First-principles data

Q: What does LAK on r2SCAN geometries give for an O atom (bonded to 1 Ga and 2 Zn; 3.48 Å from the defect) at interstitial H (charge -1; as a hydroxyl; nearest metals Zn at 2.4 Å, In at 2.5 Å, In at 2.5 Å, In at 2.6 Å and Ga at 2.9 Å) in low-density amorphous InGaZnO<sub>4</sub> (5.53 g/cm³) (remark: such values missed their lab check; a learned potential made the glass; it may ionize in a larger cell; metals trap two of the electrons, and in HSE06 such forms are almost never as stable as charge +1; the sign means little, as η is near 1)?
A: The ¹⁷O quadrupole coupling C_Q (eQV_zz/h) is 4.55 MHz.